Computed values

We ran r2SCAN+SOC on zinc rhodium silicide (ZnRhSi2) (No. 129) and found that its formation energy per atom is -0.28 eV atom⁻¹.

When AgGaSe2 (I-42d) is measured, the formation enthalpy is -239.4 kJ/mol (298 K, EMF). When silver gallium selenide (AgGaSe2) (No. 84) is calculated with HSE06, the formation energy per atom is -0.53 eV atom⁻¹.

In the lab, TaS2 (phase not stated) shows a formation enthalpy of -84.6 kcal/mol (298 K). When TaS2 (Fmm2) (started as Fmm2) is calculated with rVV10, the formation energy per atom is -1.14 eV atom⁻¹.

We ran r²SCAN on YTe (P-6m2) and found that its formation energy per atom is -1.50 eV atom⁻¹.